Calculated properties

Hf₂SiO (space group P6₃/mmc), +1.5% biaxial (0001) strain at constant perpendicular cell length
functional: PBEsol
density of states within about 0.2 eV of the Fermi level: 0.310 states/eV per atom
energy relative to the unstrained cell: 7.302 meV/atom
mean in-plane stress, positive in tension: 5.209 GPa

GaAl₄N₅ (space group R3m), at p = 4 GPa
functional: PBEsol
volume: 10.5 Å³/atom

LaPt₂Mg₂ (space group P4/mmm)
functional: MACE-MPA-0 (machine-learned potential)
lowest optical phonon at the zone centre (negative if imaginary): 56.37 cm⁻¹

KBiSSe (space group R3m)
functional: PBEsol
shear modulus (Hill average): 22.34 GPa
Young's modulus (Hill average): 56.13 GPa
elastic constant C11: 74.08 GPa
elastic constant C12: 20.98 GPa
elastic constant C13: 24.46 GPa

NiPtF₆ (space group R-3), (10-10) plane strained biaxially by +1.5%
functional: PBEsol+U
largest spin moment on one atom: 1.797 μB

LuTaO₄ (space group P2/c), uniaxially strained by +0.8% along [010]
functional: HSE06
lowest optical phonon at the zone centre (negative if imaginary): 90.80 cm⁻¹

CuAgB2Se4 (space group P-1)
functional: GAM
volume: 22.6 Å³/atom

Na₂PH (space group I4mm)
functional: PBEsol
hole mass (harmonic mean over directions): 0.474 m_e
shear modulus (Hill average): 12.42 GPa
Young's modulus (Hill average): 31.44 GPa
elastic constant C11: 51.90 GPa
elastic constant C12: 8.88 GPa

MgZn₂S₃ (space group P3m1)
functional: PET-OMAD-S (machine-learned potential)
lowest optical phonon at the zone centre (negative if imaginary): 37.45 cm⁻¹

Ti3PtN (space group Pm-3m), on the lattice of Cr3PtN
functional: HSE06
density of states within about 0.2 eV of the Fermi level: 0.253 states/eV per atom

GeSnO₄ (space group Cmmm)
functional: LDA
volume: 10.5 Å³/atom

Sr₂IrPtIn₄ (space group Amm2)
functional: HSE06
remark: without LO-TO splitting
top optical phonon: 157 cm-1